Computed values

formula; symmetry; system; theory; remark; result; experimental value
trigonal W2Nb2S5Se3; P3m1; point defect I_Se (site 2 of 3), substituted fraction x = 1/9; PBE+D3(BJ); doubtful; N(E) within ~0.4 eV of EF 0.337 states/eV per atom; -
IrO2; P42/mnm; (100) surface, 9.0 Å film; PBEsol; -; N(E) within ~0.2 eV of EF 0.719 states/eV per atom; -
tetragonal Ni2LaSiGe; I4mm; (110) surface, 6.2 Å thick film; r2SCAN; -; N(E) within ~0.2 eV of EF 0.576 states/eV per atom; -
ilmenite-type sodium niobate; -; -; PBE; -; "Voigt–Reuss–Hill shear modulus 38.27 GPa; Hill Young's modulus EH 98.59 GPa; elastic constant C11 192.3 GPa; elastic constant C12 91.63 GPa; elastic constant C13 27.28 GPa; elastic constant C33 94.07 GPa"; -
monoclinic rubidium magnesium scandium arsenide (RbMg4ScAs4); P2/m; neutral point defect Sc_i, 30 atoms/cell; HSEsol; doubtful; "net spin magnetisation per cell 0.500 μB; largest on-site spin moment 0.123 μB"; -
L10 CuNi; -; (101) surface, 6.0 Å thick film; LDA; -; WF 5.42 eV; -
monoclinic sodium lithium bismuth sulfide (NaLi2Bi3S6); C2/m; -; PBE; -; conduction-band effective mass 0.26 m₀; -
hcp yttrium; P6_3/mmc; (10-11) surface, 8.2 Å thick film; PBE; doubtful: it includes the strain energy of another functional's geometry; surface energy per unit area 1.00 J m-2; -
orthorhombic BAlN2; Pmn2_1; (100) surface, 12.7 Å thick film; r2SCAN+rVV10; doubtful: it includes the strain energy of another functional's geometry; surface energy per unit area 1.17 J m-2; -
trigonal TiSSe; P3m1; -; optB88-vdW; -; theoretical band gap 0.00 eV; -
trigonal Si2CGe; P3m1; -; PBEsol; -; average volume per atom 15.0 Å³ per atom; -
gray antimony (Sb); -; (10-11) surface, 10.8 Å thick film; PBE; doubtful; N(E) within ~0.2 eV of EF 0.145 states/eV per atom; -
orthorhombic titanium palladium silicide (TiPdSi2); Pmn2_1; -; PBEsol; -; average volume per atom 14.1 Å³ per atom; -
Ag4LiZn3; Im-3m; -; PBEsol; -; N(E) within ~0.4 eV of EF 0.286 states/eV per atom; -
hexagonal Ti2OS2; P-6m2; (11-20) surface, 10.0 Å thick film; PBE; doubtful: it includes the strain energy of another functional's geometry; surface energy per unit area 0.75 J m-2; -
Si8GeC5Sn2; Cm; -; MACE-MPA-0 (machine-learned potential); -; average volume per atom 15.8 Å³ per atom; -
trigonal lithium aluminum gallium arsenide (Li2AlGa2As); P3m1; (11-20) surface, 8.5 Å thick film; PBEsol; -; surface energy per unit area 0.72 J m-2; -
CaAl2Si2-type BaCd2As2; P-3m1; (10-11) surface, 3.5 Å film; PBE; -; surface energy per unit area 0.39 J m-2; -
LaYO3; C2/m; -; optB88-vdW; -; average volume per atom 15.2 Å³ per atom; -
hexagonal ZnSnN2 (zinc tin nitride); P-6m2; neutral point defect Sn_i, vs. pure elements, 32 atoms/cell; PBE; -; ΔEf 4.16 eV; -
rhombohedral SiO2 (silica); R32; (10-10) surface, 4.6 Å thick film; WC; doubtful: it includes the strain energy of another functional's geometry; surface energy per unit area 1.10 J m-2; SiO2 (quartz, P3121): surface energy 1 J/m² (single crystal, (10-10) face)
rhombohedral ordered AlP0.75Sb0.25; R3m; (11-20) surface, 4.0 Å thick film; PBEsol; -; theoretical minimum direct energy gap 1.939 eV; -
tetragonal ZnCl2 (zinc chloride); P4_2/nmc; -; HSE06@PBE; -; theoretical minimum direct energy gap 5.242 eV; -
tetragonal AlIn2P2Sb; I4mm; (100) surface, 7.4 Å thick film; r2SCAN; -; WF 4.94 eV; -
trigonal Al-Cu compound Al2Cu; P-3m1; (10-10) surface, 7.4 Å thick film; PET-OMat-S (machine-learned potential); -; surface energy per unit area 1.00 J m-2; -
monoclinic NaBS2 (sodium metathioborate); P2_1/c; (010) surface, 8.2 Å thick film; HSE06; -; EA 2.57 eV; -
monoclinic Co-Pt-Ni-Al compound CoPtNiAl3; C2/m; point defect Au_Pt, substituted fraction x = 1/4; PBE; -; energy of substitution 1.54 eV; -
orthorhombic ordered AgCl0.6Br0.4; Immm; (100) surface, 7.8 Å thick film; PBEsol; -; theoretical band gap 0.97 eV; -
wurtzite copper(I) chloride; P6_3mc; (11-20) surface, 7.7 Å thick film; MACE-MPA-0 (machine-learned potential); -; surface energy per unit area -0.01 J m-2; -
triclinic Ge5Si7; P1; -; PBE; -; "unit-cell edge length a 3.952 Å; lattice parameter b 6.848 Å; lattice constant c 10.44 Å"; -
monoclinic Si6CGe5; Cm; -; PBEsol; -; N(E) within ~0.4 eV of EF 0.093 states/eV per atom; -
fluorite-type cobalt disilicide; -; (311) surface, 6.4 Å thick film; PET-OMat-S (machine-learned potential); -; surface energy per unit area 1.87 J m-2; -